Simulation summary

Calculations on YbGdCu4 in I-4m2 with MACE-MPA-0 (machine-learned potential) (remark: doubtful) yield an enthalpy of mixing ΔH_mix from the Fd-3m end members YbCu₂ and GdCu₂ of -3.189 meV per atom.